Computed values

* chromium at the Σ5 (310)[001] symmetric tilt grain boundary in bcc molybdenum, substituting on the most compressed Mo site, one solute atom per 0.78 nm²: r²SCAN (remark: this method missed its lab check) segregation energy from a substitutional site in bulk Mo (negative if bound) -0.01 eV